Simulation summary

## Sr3Hf2TiO9 in P4/mmm
PBEsol results
remark: doubtful
hole mass (harmonic mean over directions): 1.249 m_e

## perovskite CsCdF3
PBE results
remark: without LO-TO splitting
highest zone-center phonon: 334 cm-1

## In2NP in P3m1
SCAN results
remark: doubtful: it includes the strain energy of another functional's geometry
formation energy: -0.02 eV/atom

## O3-NaScO2 in R-3m, +2.4% uniaxial strain along [0001]
PBE+D2 results
calculated band gap: 3.98 eV